Calculated properties

PET-MAD-S 1.6 (machine-learned potential) predicts that PtCu3Al3 [R3m] has a lowest optical-branch frequency at the BZ center (negative for an imaginary mode) of 56.44 cm^-1.
PET-OMat-S (machine-learned potential) gives Nb5Ag2 [I4/mmm] a lowest optical-branch frequency at the BZ center (negative for an imaginary mode) of 44.48 cm^-1.
MACE-MPA-0 (machine-learned potential) predicts that Ti4PdPtNi2Si4 [Pm, no. 6] has a lowest optical-branch frequency at the BZ center (negative for an imaginary mode) of 96.08 cm^-1.
CHGNet 0.3.0 (machine-learned potential) gives NiGaPb2O6 [R3, no. 146] a lowest optical-branch frequency at the BZ center (negative for an imaginary mode) of 72.03 cm^-1.
PET-OMat-S (machine-learned potential) gives MnFe2Al [P4/mmm, no. 123] a lowest optical-branch frequency at the BZ center (negative for an imaginary mode) of 226.8 cm^-1.
PBEsol predicts that AgAu2In [Cmc2_1, no. 36] has a lowest optical-branch frequency at the BZ center (negative for an imaginary mode) of 15.56 cm^-1.
r2SCAN gives BeZnSeTe [Pmm2, no. 25] a lowest optical-branch frequency at the BZ center (negative for an imaginary mode) of 85.76 cm^-1, an ε_∞ (isotropic average) of 6.721 and a direction-averaged n(0) of 2.592.
SevenNet-0 (machine-learned potential) gives HfFe2Ge [Fm-3m, no. 225] a lowest optical-branch frequency at the BZ center (negative for an imaginary mode) of 133.4 cm^-1.